Computed values

Formula & Space group & Case & Theory & Remark & Result \\
\hline
a-InGaZnO (In:Ga:Zn = 1:3:2) & - & metal atom (of those within 4 Å) whose 1s level changes most at interstitial H (charge +1) & r2SCAN ΔSCF & not checked against measurements; a learned potential made the glass; without the cell's charged background, about 0.2 eV higher per unit of positive charge; some sites include a lasting rearrangement of the glass & mean Ga 2p core-level binding-energy shift over 15 Ga sites (relative to the Ga mean in the defect-free film) 0.38 eV; Ga 2p binding energy minus its mean value in the defect-free film (minimum over 15 Ga sites) -0.03 eV; highest gallium 2p binding-energy shift among the 15 sites occupied by gallium, with that element's mean in the defect-free film taken as zero 0.72 eV; mean In 3d core-level binding-energy shift over 5 In sites (relative to the In mean in the defect-free film) 0.20 eV; In 3d binding energy minus its mean value in the defect-free film (minimum over 5 In sites) -0.09 eV; highest indium 3d binding-energy shift among the 5 sites occupied by indium, with that element's mean in the defect-free film taken as zero 0.41 eV \\
SiH$_3$/Si-terminated Mo$_3$Si(110) with an I precoverage of 5.9 nm⁻² & - & in-plane cell area 1.35 nm² & r2SCAN+rVV10//rev-vdW-DF2 & the same calculation in rev-vdW-DF2 missed its lab check on clean surfaces; an adsorbed state may be short-lived & formation energy referenced to gas-phase SiH$_4$ and H$_2$ 0.24 eV; shift in adsorption energy vs. the clean surface (positive if weaker) 1.55 eV \\
solution-phase oxidation of the Ge-Ge linkage of GeH(OH)$_2$-GeH$_3$ (a molecular cluster representing germanium) by H$_2$O$_2$ together with HCl in water & - & 3 extra explicit H2O, preassociated etchant at 1 mol/L, multistep oxidation & PBE0-D3(BJ)/SMD//B3LYP-D4 & this method missed its lab check; B3LYP-D4 and ωB97M-V disagree, so the saddle may be misplaced; ωB97M-V's barriers for Ge and SiGe are far above those from measured etch rates & overall free-energy barrier ΔG‡ (25 °C, largest climb from the reactants or any earlier minimum) 116.0 kJ mol⁻¹; log₁₀(k$_{TST}$/s⁻¹) per bond (25 °C, [preassociated etchant] = 1 M) -7.5 \\
H-Ge(100) surface (2×1, 1 H on each dimer atom) & - & etch step (*Ge)2(*GeH)GeBr + HCl(g) → (*Ge)2GeBrCl + *GeH2 (HCl breaking the Ge-Ge dimer bond), simulation cell of 1.28 nm² & r2SCAN+rVV10 & - & Ge-Cl distance at the transition state (a bond that the reaction forms) 3.26 Å; Ge-H distance at the transition state (a bond that the reaction forms) 1.79 Å; chlorine–hydrogen separation in the transition state for the bond that breaks 1.92 Å; TS bond distance of the Ge–Ge bond cleaved in the reaction 3.11 Å; TS imag. freq. (lower limit) 679 cm^-1 \\
breaking of the Ge-Si bond in a cluster model of SiGe, Ge(OH)F$_2$-SiH$_3$, on reaction with HF$_2$⁻ in the aqueous phase & - & with 3 extra explicit water molecules and 1 M etchant, via an associative route & r2SCAN-D4/SMD//B3LYP-D4 & this method missed its lab check; ωB97M-V's barriers for Ge and SiGe are far above those from measured etch rates & Δ‡G at 25 °C (greatest increase from the reactants or any preceding local minimum, counting those off the path) 129.8 kJ mol⁻¹; log10 of the Eyring rate constant per bond (s⁻¹) at 25 °C and 1 M etchant -10.0 \\
Mn/Cu(111) (single adatom, 1.5% biaxial tensile strain) & - & - & r2SCAN+rVV10 & not checked against measurements & surface migration energy by the hopping mechanism, easiest direction 0.030 eV \\
amorphous indium gallium oxide with an atomic In:Ga ratio of 1:1 & - & Ga atom (bonded to 4 O at 1.81 to 1.86 Å), pristine, quenched model 8 & LAK on r2SCAN geometries & such values missed their lab check; a learned potential made the glass & C_Q (e²qQ/h) of ⁷¹Ga 16.4 MHz \\
reaction RuCl₄* → RuCl₃* + Cl* on Ru/Si-terminated CsCl-type RuSi(110) precovered with 6.2 Cl per nm² & - & 0.97 nm² cell & r2SCAN+rVV10//rev-vdW-DF2 & the same calculation in rev-vdW-DF2 missed its lab check on clean surfaces' barriers; the saddle has no imaginary mode on a rigid slab; the surface itself rearranges; the layer rearranges into a higher form than its reference, and a lower one may exist; the search may have missed a lower arrangement of the layer; any barrier to entering the layer is left out; may be bound too weakly, as this method favours another spin & E$_a$,app (from the gas-phase reactant) -2.03 eV \\
amorphous Ga-Zn oxide (Ga:Zn = 1:5) & - & O atom (of a hydroxyl; neighbours Zn at 2.02 Å (which has 4 O), Zn at 2.06 Å (5 O), Zn at 2.06 Å (4 O); H at 0.975 Å; 0.97 Å from the defect) at interstitial H (charge +1; as a hydroxyl; nearest metals Zn at 2.4 Å, Zn at 2.4 Å, Zn at 2.5 Å, Zn at 2.6 Å and Zn at 2.8 Å) & HSE06 ΔSCF on r2SCAN geometries & a learned potential made the glass; includes a lasting rearrangement of the glass; without the cell's charged background, about 0.2 eV higher per unit of positive charge & ΔE$_B$(O 1s) with respect to the pristine-film O average 1.60 eV \\
zero-bias MIM junction of FE Hf$_{0.5}$Zr$_{0.5}$O$_2$(001) (Pca2_1) with Mo(110) on both sides & - & 8 cation planes thick, ordered alloy, bcc Mo strained to fit the film, abrupt single-domain model, polarization counted from cubic fluorite, polarized from bottom to top, one added H atom between cation planes 1 and 2 from the bottom, one per 79 Å², neutral cell, planes counted from the interface the polarization points away from & r2SCAN+rVV10 & not checked against measurements & Fermi-level density of states of cation layer 1 0.11 per eV per cation; Fermi-level density of states of cation layer 2 0.0074 per eV per cation; Fermi-level density of states of cation layer 3 0.00041 per eV per cation; Fermi-level density of states of cation layer 4 3.4e-05 per eV per cation; Fermi-level density of states of cation layer 5 5.6e-05 per eV per cation; Fermi-level density of states of cation layer 6 0.00069 per eV per cation \\
CH2OH adsorbed on Ir(111) precovered with 2.9 CH2CHCH2 per nm² & - & 1.03 nm² cell & r2SCAN+rVV10//rev-vdW-DF2 & the same calculation in rev-vdW-DF2 missed its lab check on clean surfaces & formation energy referenced to gas-phase CH$_4$, H$_2$O and H$_2$ 1.02 eV; shift in adsorption energy vs. the clean surface (positive if weaker) 0.34 eV \\
IrSi & Pnma, orthorhombic & manganese diffusion by exchange with a vacancy, at an Ir lattice site with a paired Ir vacancy, cell axes ordered b < a < c & r2SCAN meta-GGA & not checked against measurements; activation energies built on it missed their lab check & migration energy along [010] 2.55 eV; upper bound on the 3D migration barrier 3.11 eV; highest saddle-point energy for solute jumps, relative to the most stable solute–vacancy pair 2.54 eV \\
α-cristobalite SiO$_2$(101) surface with 4.9 single silanol groups/nm² & - & reaction O-SiH2(NHtBu)* + MeOH → O-SiH2(OMe)* + tBuNH2 (co-reactant's ligand exchange; following O-H* + SiH2(NHtBu)2 → O-SiH2(NHtBu)* + tBuNH2; the grafted Si is bonded to one O of the surface), in-plane supercell area of 1.63 nm² & HSE06-D3(BJ)//r2SCAN+rVV10 with a CCSD(T) cluster correction & r2SCAN+rVV10 missed its lab check on barriers; a higher saddle may lie on the way; the saddle covers only part of the step & energy barrier relative to the adsorbed reactants 0.77 eV; TS energy relative to isolated reactants -0.05 eV; maximum rise in energy from any state to a later one on the full reaction and desorption profile 0.77 eV \\
a-InGaZnO (In:Ga:Zn = 1:4:1) & - & Ga atom (with a share of the trapped electrons; neighbours O at 1.88, 1.94 and 1.96 Å; nearest metal Ga at 2.59 Å; 1.41 Å from the defect) at an O vacancy (charge 0; the missing O was bonded to 3 Ga and 1 Zn; nearest metals Ga at 1.4 Å, Ga at 1.8 Å, Ga at 2.4 Å, Zn at 2.5 Å and Ga at 3.7 Å) & LAK ΔSCF on r2SCAN geometries & not checked against measurements; a learned potential made the glass & ΔE$_B$(Ga 2p) with respect to the pristine-film Ga average -0.77 eV \\
TaAl$_3$ & I4/mmm, tetragonal & D0₂₂, shear (110)/[1$\bar{1}$0], all other stress components relaxed & r2SCAN meta-GGA & past the first instability in r2SCAN & shortest interatomic distance d(Ta–Al) at the highest stress for pairs that were neighbours before straining 2.7 Å; maximum Ta–Al bond length at peak stress (bonds as defined in the unstrained crystal) 3.02 Å; smallest aluminum–aluminum separation at maximum stress between atoms that were neighbours at zero strain 2.7 Å; maximum Al-Al distance at maximum stress among pairs that are neighbors at zero strain 3.00 Å \\
zinc blende Al0.75Sc0.25N with C on 2.08% of the anion sites and O on 2.08% of the anion sites & - & stress-free, one quasi-random Al36Sc12CN46O cell & HSE06 on r2SCAN+rVV10 geometries & this method missed its lab check & calculated bandgap energy (counting any defect levels) 3.26 eV \\
TiTaN$_2$ & I4$_1$/amd, tetragonal & one O atom captured by the Ti monovacancy, O next to 1 Ti and 2 Ta and 3 N, including the vacancy's formation, O taken from O2 gas, removed Ti referred to the pure element & PBEsol on rescaled r2SCAN geometries & not checked against measurements; the real crystal is probably full of vacancies, unlike this ideal one & solution energy without ZPE correction 2.23 eV; solution energy including r2SCAN zero-point energy 2.30 eV \\
interstitial H in amorphous In2O3 (in cells of 150 atoms) & - & - & DD-PBE0 & a learned potential made the glass; not checked against measurements; in r2SCAN it would probably ionise first at most sites; a larger cell would probably lower r2SCAN's barrier at most sites & lowest single-hop barrier, standard deviation over sites (q = -1, H moves among the metals) 0.33 eV \\
a-Ga$_2$O$_3$ & - & O atom (bonded to 3 Ga; 3.32 Å from the defect) at interstitial H (charge -1; as H on metal; nearest metals Ga at 1.5 Å, Ga at 2.5 Å, Ga at 2.8 Å, Ga at 3.2 Å and Ga at 3.4 Å) & r2SCAN meta-GGA & such values missed their lab check; a learned potential made the glass; usually not the lowest form at this charge & ¹⁷O quadrupole coupling constant (C_Q) 5.91 MHz; electric-field-gradient (EFG) asymmetry η 0.39 \\
ferromagnetic Ni(100) surface with one top-plane Ni atom replaced by Sn & - & - & rev-vdW-DF2 & - & height of Sn relative to the top atomic plane of the clean surface 0.55 Å; Δr(Sn) relative to the lattice site 0.55 Å; shortest d(Sn–Ni) 2.57 Å; Bader charge on Sn 0.42 e; slab magnetic moment change -2.1 Bohr magnetons; maximum host-atom displacement Δr$_{max}$ 0.04 Å \\
the third intermediate in the aqueous cleavage of the Si-O bond of Si(OSiH3)F2-OSiH3 (a cluster model of SiO2) by H3PO4 & - & 3 further explicit waters, etchant at 1 mol/L, associative path; at this point: adduct & ωB97M-V/SMD//B3LYP-D4 & - & Wiberg bond index (WBI) for the Si-O bond to the departing group 0.40; IAO charge on the central Si atom 1.99 e; net atomic charge of the leaving O from IAO population analysis -0.84 e \\
perovskite SrHfO3 with 1 Mg for Hf and 1 W for Hf in 8 formula units & - & lowest arrangement found, stress-free, space group P-1, pseudocubic axes a ≤ b ≤ c, single domain at 0 K and fixed strain & r2SCAN+rVV10 with PBEsol's Born charges and ε∞ & not checked against measurements & effective dielectric constant along the a axis over a ±1 MV/cm field range 38.4; induced polarization P$_{ind}$ (1 MV/cm, E ∥ a) 3.31 μC/cm²; dielectric energy density under a field of 1 MV/cm applied along a 1.64 J/cm³ \\
BAs (space group F-43m) doped with C to 2.3×10²¹ cm⁻³ (6.25% substitution of As) & - & regularly spaced neutral dopants, constrained to the pristine r2SCAN cell, no SO coupling & TASK on r2SCAN geometries & not checked against measurements & hole Fermi energy measured down from the top of the valence band 0.637 eV; distance of the Fermi level below the bottom of the conduction band 2.229 eV \\
amorphous In-Ga-Zn oxide (In:Ga:Zn = 2:3:1) & - & Ga atom (bonded to 4 O; 3.08 Å from the defect) at an O vacancy holding one H (charge -1; as H on metal; the missing O was bonded to 1 In, 1 Ga and 1 Zn; nearest metals In at 1.8 Å, Zn at 2.1 Å, Ga at 2.3 Å, In at 3.2 Å and In at 3.3 Å) & LAK on r2SCAN geometries & such values missed their lab check; a learned potential made the glass; it may ionize in a larger cell; metals trap two of the electrons, and in HSE06 such forms are almost never as stable as charge +1; includes a lasting rearrangement of the glass & C_Q (e²qQ/h) of ⁷¹Ga -16.2 MHz \\